Computed values

compound  space group  functional  valence-band hole effective mass within the ab plane [m_e]  effective mass of holes in the c direction [m_e]
KAuH3 (potassium gold hydride)  I4/mmm  DFT-r2SCAN  0.21  2.2